Calculated properties

With r2SCAN+rVV10 with HSE06 band edges, we obtain for Fm-3m Au(110) on Fm-3m HfO2(110) (remark: this method failed a lab check: a barrier's change between two metals on one substrate) an electron barrier of 2.78 eV and a hole barrier of 2.65 eV. In experiments on Au on HfO2, the Schottky barrier for electrons is 3.7 eV (film, internal photoemission).

With r²SCAN, we obtain for DyCu2Al5 (Immm) a bulk modulus of 103 GPa.

Calculations on a rhombohedral KLuS2(10-14)/hexagonal WSe2(0001) junction, lattice match 2 with r2SCAN+rVV10 with HSE06 band edges yield a valence offset (film less substrate) of -0.395 eV and a conduction offset (film less substrate) of 1.47 eV.

With r2SCAN with HSE06 band edges, we obtain for the Si(001)–Nb3Ge interface an electron barrier of 0.259 eV and a hole barrier of 0.860 eV.

With r2SCAN+rVV10 with HSE06 band edges, we obtain for the HfSiS/monolayer BiOCl contact (remark: this method failed a lab check: a barrier's change between two contacts, against spectra) a hole barrier of 3.44 eV.

Calculations on rhombohedral PtCoO2(0001) grown on orthorhombic Sr2GeSe4(010) with r2SCAN+rVV10 (remark: this method failed a lab check: work of separation) yield a work of separation of 2.43 J/m².

Calculations on Sb(0001)/BaO-terminated BaTiO3(001) (cubic perovskite type) with r2SCAN+rVV10 (remark: this method failed a lab check: a work of adhesion's change between two substrates) yield a work of separation of 0.380 J/m² and a work of adhesion (at most twice the metal's surface energy) of 0.375 J/m².

Calculations on cubic NiAl(110) grown on hexagonal MgMoN2(0001), lattice match 2 with r2SCAN+rVV10 yield a shortest distance across of 2.52 Å and an interface dipole of 1.45 eV.

With r2SCAN+rVV10 with HSE06 band edges, we obtain for Fm-3m SnTe(100) on I41/amd TbVO4(110) (remark: 4f levels left out) a valence offset (film less substrate) of 4.04 eV and a conduction offset (film less substrate) of -0.161 eV.

Calculations on monoclinic Nb2Se(001)/monoclinic AlWO4(20-1) with r2SCAN+rVV10 with HSE06 band edges (remark: this method failed a lab check: a barrier's change between two metals on one substrate) yield an electron barrier of 0.325 eV and a hole barrier of 2.01 eV.

With r2SCAN+rVV10, we obtain for Pnma Ca2GeO4(101) on C2/c Lu2SiO5(10-1) a work of separation of 1.91 J/m², a shortest distance across of 2.13 Å and an interface dipole of -3.01 eV.

With HSE, we obtain for rock-salt PbTe a theoretical band gap of 1.15 eV. In the lab, it shows a band gap of 0.31 eV (rock salt, 300 K).